Simulation summary

Formula  Space group  Functional  Result
trigonal Ag1 As2 Nb1 O8  P$\bar{3}$m1, no. 164  r²SCAN  closest As–O contact distance 1.63 Å; closest Nb–O contact distance 1.96 Å; closest Ag–O contact distance 2.64 Å
tetragonal In1 La2 P3 Pd4  P$\bar{4}$m2, no. 115  r²SCAN  spectral position of the reflectivity minimum 650 nm; reflectance R(λ$_{dip}$) 43 %
triclinic Ir2 Mo2 Ni5  P$\bar{1}$, no. 2  r²SCAN  worst-axis ρ$_{0λ}$ 14.7 ×10⁻¹⁶ Ω m²
orthorhombic Ag1 Ti3 Zn4  Pmmm, no. 47  r²SCAN  Ti 3d partial density of states at the Fermi level per eV per Ti atom 1.21; Ag 4d partial density of states at the Fermi level per eV per Ag atom 0.050; Zn 3d partial density of states at the Fermi level per eV per Zn atom 0.016